Simulation summary

Compound  Case  Method  ¹¹⁵In nuclear quadrupole coupling constant [MHz]  EFG asymmetry parameter η  Spin density integrated over the atom's Voronoi cell [electrons]  Ns↑ − Ns↓ in the atom's PAW sphere [electrons]  Site-projected net spin of p character (PAW sphere) [electrons]
cubic diindium trioxide  substitutional Fe on the In site, charge +1, spin 2, on the In site with 6 O at a mean 2.19 Å, about C2 symmetry, nucleus: In with 6 O at 2.17 to 2.21 Å, 3.36 Å from the atom with the most spin, mean of 2 alike  HSE06  168  0.13  0.003  0.001  0.002